Calculated properties

Crystal  Symmetry  Method  Remark  Result
Ca2AgGa  Fm-3m  r2SCAN  -  interband imaginary permittivity ε″ at 0.5 eV 74; interband imaginary permittivity ε″ at 0.75 eV 24; interband imaginary permittivity ε″ at 1 eV 11; interband imaginary permittivity ε″ at 1.25 eV 6.1; interband imaginary permittivity ε″ at 1.5 eV 4.9; interband imaginary permittivity ε″ at 2 eV 5.6
FrHoCdSe$_{3}$  #63  r2SCAN+rVV10  4f levels left out  E above hull 0.0 meV/atom; volumetric mass density 6.49 g/cm3; ΔH$_{f}$ (incl. SOC) -1.583 eV/atom
Hf$_{3}$Rh$_{4}$Ge$_{2}$Si$_{2}$  #71  r2SCAN  -  per-atom electron population of the occupied Ge(4p) states 3.0; Ge 4p-band center vs. E$_{F}$ (occupied states) -3.68 eV; per-atom electron population of the occupied Si(3p) states 2.8; Si 3p-band center vs. E$_{F}$ (occupied states) -4.30 eV
β-NaSn  -  r2SCAN shifted to the HSE06 gap  -  computed onset energy in excess of the band gap E$_{g}$ 0.25 eV; direct optical absorption onset E$_{onset}$ at 10 μm⁻¹ 1.28 eV; linear absorption coefficient (direct transitions, 589 nm) 88 per μm; maximum theoretical PV efficiency for a 0.5-micrometer-thick absorber (direct absorption only) 20.7 %